Formula & Symmetry & Case & Functional & Remark & Result \\
\hline
ZnSnBi2 & R3m & - & DFT-r2SCAN & - & density of states within about 0.2 eV of the Fermi level 0.133 states/eV per atom \\
PtSe & R3m & - & DFT-r2SCAN & doubtful & density of states within about 0.2 eV of the Fermi level 0.439 states/eV per atom \\
Hf2TaC3 & P-3m1 & - & DFT-HSE06 & - & density of states within about 0.2 eV of the Fermi level 0.181 states/eV per atom; shear modulus (Hill average) 225.4 GPa; Young's modulus (Hill average) 533.9 GPa; elastic constant C11 576.1 GPa; elastic constant C12 128.8 GPa; elastic constant C13 140.7 GPa \\
Ta5Fe & P4/mmm & +2.4% biaxial strain in the (100) plane, other dimensions held & r2SCAN+rVV10 & - & density of states within about 0.2 eV of the Fermi level 0.900 states/eV per atom; spin polarisation near the Fermi level 5.54 %; largest spin moment on one atom 1.855 μB; energy relative to the unstrained cell 25.73 meV/atom; mean in-plane stress, positive in tension 9.643 GPa \\
Ti3Zn2Sn & P4/mmm & on the lattice of Ti3Zn2Ga & DFT-r2SCAN & - & density of states within about 0.2 eV of the Fermi level 0.782 states/eV per atom \\
η-AuSn4 & Ccce & +0.8% uniaxial strain along [001] & r2SCAN+SOC & - & density of states within about 0.2 eV of the Fermi level 0.413 states/eV per atom; energy relative to the unstrained cell 0.371 meV/atom; uniaxial stress, positive in tension 0.589 GPa \\
PtAu2Zn & P4/mmm & - & DFT-HSE06 & - & density of states within about 0.2 eV of the Fermi level 0.136 states/eV per atom; shear modulus (Hill average) 58.84 GPa; Young's modulus (Hill average) 158.2 GPa; elastic constant C11 226.9 GPa; elastic constant C12 132.3 GPa; elastic constant C13 145.2 GPa \\
SrMg2Zn2 & C2/m & - & DFT-HSE06 & - & density of states within about 0.2 eV of the Fermi level 0.547 states/eV per atom \\
La2AgCu3 & Pmm2 & - & DFT-PBEsol & - & density of states within about 0.2 eV of the Fermi level 0.645 states/eV per atom; shear modulus (Hill average) 19.28 GPa; Young's modulus (Hill average) 53.13 GPa; Drude plasma energy (mean over directions) 4.684 eV; resistivity times mean free path, ρλ (mean over directions) 12.69 10⁻¹⁶ Ω m²; Poisson's ratio (Hill average) 0.378 \\
1T-PdSe2 & P-3m1 & +2% uniaxial strain along [0001], other dimensions held & DFT-PBEsol & - & density of states within about 0.2 eV of the Fermi level 0.416 states/eV per atom; mean Fermi velocity 5.716 10⁵ m/s; energy relative to the unstrained cell 1.793 meV/atom; uniaxial stress, positive in tension 1.499 GPa \\
Mo2RhAg & Pmmm & on the lattice of Mo2RhNi & DFT-PBEsol & - & density of states within about 0.2 eV of the Fermi level 0.736 states/eV per atom; mean Fermi velocity 4.251 10⁵ m/s \\
Pd3Cu & Pmmm & - & r2SCAN+SOC & - & density of states within about 0.2 eV of the Fermi level 1.403 states/eV per atom; mean Fermi velocity 2.327 10⁵ m/s \\
Cd2Fe3Si & R-3m & +1.6% biaxial strain in the (0001) plane & WC & - & density of states within about 0.2 eV of the Fermi level 0.842 states/eV per atom; spin polarisation near the Fermi level -57.83 %; largest spin moment on one atom 2.167 μB \\
TiSn2Se6 & C2/m & on the lattice of ZrSn2Se6 & DFT (LDA) & - & density of states within about 0.2 eV of the Fermi level 0.345 states/eV per atom \\
W & Pm-3n & -2.4% biaxial strain in the (110) plane & DFT-r2SCAN & - & density of states within about 0.2 eV of the Fermi level 0.297 states/eV per atom; energy relative to the unstrained cell 31.98 meV/atom; mean in-plane stress, positive in tension -13.50 GPa \\
Cu2PbCl6 & R3 & - & DFT (LDA) & - & density of states within about 0.2 eV of the Fermi level 0.497 states/eV per atom \\
CdZnSn & P63mc & on the lattice of MgZnSn & MS1 & - & density of states within about 0.2 eV of the Fermi level 0.320 states/eV per atom \\
V6RhNi & Pm-3 & - & r2SCAN+SOC & - & density of states within about 0.2 eV of the Fermi level 1.000 states/eV per atom \\
TaF4 & I4/mmm & - & r2SCAN+D3(BJ) & - & density of states within about 0.2 eV of the Fermi level 0.387 states/eV per atom \\
MgFeGa & I4mm & - & optB88-vdW & not the ground state & density of states within about 0.2 eV of the Fermi level 0.820 states/eV per atom; mean Fermi velocity 1.575 10⁵ m/s; spin polarisation near the Fermi level -47.82 %; largest spin moment on one atom 0.653 μB \\
Cu4ZnAl & C2/m & +1.5% biaxial strain in the (100) plane & DFT (LDA) & - & density of states within about 0.2 eV of the Fermi level 0.270 states/eV per atom \\
TiTaPtAl5 & P4/mmm & - & optB88-vdW & - & density of states within about 0.2 eV of the Fermi level 0.759 states/eV per atom \\
NbAu3 & P4/mmm & - & DFT (LDA) & - & density of states within about 0.2 eV of the Fermi level 0.574 states/eV per atom; mean Fermi velocity 5.945 10⁵ m/s \\
Hf5Pt3 & P-4m2 & - & r2SCAN-L & - & density of states within about 0.2 eV of the Fermi level 0.727 states/eV per atom \\